Calculated properties

(001) SrMg<sub>4</sub> surface (space group I4/m, #87), d<sub>slab</sub> = 10.6 Å
functional: vdW-DF-cx
density of states within about 0.2 eV of the Fermi level: 0.676 states/eV per atom

MnP-type PdGe (space group Pnma)
functional: SOGGA
density of states within about 0.2 eV of the Fermi level: 0.269 states/eV per atom

(010) VFe<sub>2</sub>Pd<sub>6</sub> surface (space group Fmmm, #69), d<sub>slab</sub> = 11.2 Å
functional: r2SCAN meta-GGA
remark: doubtful
density of states within about 0.2 eV of the Fermi level: 0.692 states/eV per atom
spin polarisation near the Fermi level: -59.32 %
largest spin moment on one atom: 3.341 μB

(001) Au<sub>8</sub>Cu surface (space group I4/mmm, #139), d<sub>slab</sub> = 3.9 Å
functional: r2SCAN meta-GGA
remark: doubtful
density of states within about 0.2 eV of the Fermi level: 0.310 states/eV per atom

MoRu<sub>2</sub>, (0001)-cut slab, ca. 13 Å thick, outermost ruthenium exchanged for nickel
functional: HSE12s
density of states within about 0.2 eV of the Fermi level: 0.594 states/eV per atom

Ta5Mo (space group P-3m1), (10-10) surface, 8.0 Å film
functional: r2SCAN meta-GGA
density of states within about 0.2 eV of the Fermi level: 1.209 states/eV per atom

Pt6Cu5As (space group Immm), (001) surface, 11.8 Å film
functional: BEEF-vdW
density of states within about 0.2 eV of the Fermi level: 0.503 states/eV per atom

(11-20) SrMg<sub>2</sub>Pt surface (space group R3m, #160), d<sub>slab</sub> = 13.8 Å
functional: vdW-DF3-opt1
remark: doubtful
density of states within about 0.2 eV of the Fermi level: 0.544 states/eV per atom